Simulation summary

Crystal & Symmetry & Case & Method & Remark & Result \\
\hline
alpha-aluminium oxide & - & Ca-N pair (CaAl–NO), charge -1, spin 1/2, about C1 symmetry, nucleus: Al with 5 O at 1.87 to 1.99 Å and 1 N at 1.90 Å, 1.9 Å from the atom with the most spin & DD-PBE0 on HSE06 geometries & the isotropic part lacks core polarization & ²⁷Al isotropic hyperfine coupling constant -30.4 MHz; ²⁷Al anisotropic hyperfine constant b (A∥ = a + 2b) 1.16 MHz \\
rutile titanium(IV) oxide & - & Mg-H pair (Mg_Ti–H_i), charge 0, spin 1/2, about C1 symmetry, nucleus: O with 3 Ti at 1.93 to 1.98 Å, 2.69 Å from the atom with the most spin & DD-PBE0 on HSE06 geometries & this charge is never the stable one & a_iso(¹⁷O) -3.75 MHz; ¹⁷O anisotropic hfi parameter (A∥ − a)/2 -5.00 MHz; ¹⁷O CQ 1.43 MHz; atomic spin population (Voronoi partitioning) 0.028 electrons \\
vdW heterobilayer (top layer MgCl2, bottom layer HfS2, 0° twist, AbC AbC stacking) & - & stacking written from the bottom layer up, anion sites capitalized, lattice mismatch fully accommodated by strain & rev-vdW-DF2 & not checked against measurements & calculated energy band gap 1.2 eV \\
CH3C(O)2CHC(O)O adsorbed on the Rh(100) surface & - & - & rev-vdW-DF2 & - & net Bader charge of the adsorbate -1.56 e; work function change upon adsorption at one adsorbate per 1.16 nm² -0.14 eV; largest harmonic frequency of the adsorbed species 3042 cm-1 \\
diamond(111), with one H on each top C atom & - & reacted atomic O (turned into OH (with H from the slab, on C)), coverage 1.14 per nm² & r2SCAN on r2SCAN+rVV10 geometries & other products may be lower & E_vac(with adsorbate) − E_vac(without adsorbate) 0.14 eV \\
gaseous BF(OH2) & - & name: aquafluoroboron & binary-encounter-Bethe (BEB) theory on G0W0 levels//ωB97X-D3(BJ) & not checked against measurements & total ionisation cross section σ_ion for 100 eV electrons 5.48 Å²; total ionisation cross section σ_ion for 200 eV electrons 4.67 Å²; total ionisation cross section σ_ion for 500 eV electrons 2.92 Å²; total ionisation cross section σ_ion for 1000 eV electrons 1.82 Å² \\
additional cobalt atom in the amorphous Na2Si2O5 matrix & - & for q = 0, averaged over cells with only the lowest-energy site of each counted & DD-PBE0 on r2SCAN geometries & not checked against measurements; a learned potential made the glass; an electronic state is unsure & E_sol (ref. free Co atom) -0.04 eV \\
amorphous In-Ga-Zn oxide (In:Ga:Zn = 1:1:2) & - & O atom (bonded to 2 In and 1 Ga at 1.87 to 2.16 Å), defect-free, quenched sample 8 & r2SCAN with semicore states & such values missed their lab check; a learned potential made the glass & ¹⁷O quadrupole coupling constant (C_Q) 5.16 MHz \\
monoclinic hafnium dioxide & - & Nb-Sr pair (NbHf–SrHf), charge 0, spin 1/2, about C1 symmetry, nucleus: O with 1 O at 2.08 Å and 4 Hf at 2.19 to 2.46 Å, 2.08 Å from the atom with the most spin & r2SCAN on HSE06 geometries & this charge is never the stable one; in a test radical the isotropic part was over 25% off the all-electron value & a_iso(¹⁷O) -98.5 MHz; ¹⁷O anisotropic hfi parameter (A∥ − a)/2 -68.1 MHz \\
GeSe (amorphous) & - & reaction Ge-Ge + H2 → Ge-H + H-Ge of one molecule with one Ge-Ge bond, at one 2.5 Å bond picked for a low product, with the attacked Ge bonded to 3 Se and 1 Ge, and the leaving Ge to 4 Ge at angles of 82°, 107° and 112° to the bond, at the transition state & r2SCAN+rVV10 & a learned potential made the glass & imaginary frequency (rest of the glass fixed) 665 cm-1; Ge···Ge separation between the attacked centre and the departing atom 3.19 Å; Ge–H attack distance (target atom to the attacking atom of the molecule) 1.99 Å; H(attacking)–H(transferred) distance 0.84 Å; d(Ge_leaving–H_transferred) 2.21 Å \\
interstitial O near the interface of SiO2 on 4H-SiC(11-20) & - & 1.7 Å into the 4H-SiC from interface 2, bonded to 3 Si at charge +2, bonded to 1 C + 1 Si at charge -2, Fermi level at the VBM of 4H-SiC, against O2 molecules & DFT (r2SCAN) & one site in one model; includes a wider rearrangement of the stack; not checked against measurements & formation energy (q = -1) 0.96 eV; formation energy (q = -2) 3.51 eV \\
Si(111) with singly terminated top-layer atoms (0.9 per nm² carrying F instead of Cl, any others keeping Cl) & - & recoil ejection of F from the surface, outward normal impulse on the fluorine atom, bound to 1 surface silicon atom and recessed 0.46 Å from the highest atom, 1.15 nm² simulation cell at 0 K & RPBE on r2SCAN geometries & the same calculation in r2SCAN missed its lab check on differences between elements' cohesive energies & unrelaxed binding energy of F (cost of removal as a neutral atom, all atoms fixed) 5.50 eV \\
4H-carborundum & No. 186 & vacancy-O pair (V_Si–O_i), Si(h) site, total magnetization 1 μ_B (q = +1) and 0 μ_B (q = 0) & DFT (r2SCAN) & the same atoms are lower as another defect; the spin is unsure; may be a broken-symmetry spin state & ΔQ (+1/0) 2.44 amu^½ Å; largest shift in atomic position between the relaxed +1 and 0 charge states 0.39 Å \\
InGaZnO4 (amorphous) & - & reaction Zn-O + H2S → Zn-SH + H-O of one molecule with one Zn-O bond, mean value for 3 representative bonds & rev-vdW-DF2 on r2SCAN+rVV10 geometries & the same calculation in r2SCAN+rVV10 missed its lab check on reaction energies; a learned potential made the glass; the search is unsure in glasses with a metal; many such bonds gave no path; at some sites it includes a lasting rearrangement of the glass & ΔE_rxn (vs. free molecule + empty glass, negative = favourable) 1.83 eV \\
MgO & Fm-3m & Sc on Mg's site next to a vacancy of O, charge 0, spin 1/2, about C2v symmetry, nucleus: O with 5 Mg at 2.03 to 2.14 Å and 1 Sc at 2.21 Å, 2.21 Å from the atom with the most spin, mean of 2 alike & r2SCAN on HSE06 geometries & in a test radical the isotropic part was over 25% off the all-electron value & a_iso(¹⁷O) -15.5 MHz; ¹⁷O anisotropic hfi parameter (A∥ − a)/2 -5.59 MHz \\
cubic Y2O3 & Ia-3 & vanadium (V, which isn't a vacancy) on Y's site, on the Y site with 6 O neighbours at a mean 2.28 Å, net spin 1 μB at charge +1 and 2 μB at charge 0 & r2SCAN + one-dimensional multiphonon theory with HSE06 coupling & a real capture probably passes through an excited state; from an extrapolated curve; other routes probably dominate; depends on where the coupling is taken; such values missed their lab check badly, and real capture can be far faster & direct multiphonon electron capture cross-section at room temperature, charge state +1 1.6e-16 cm² \\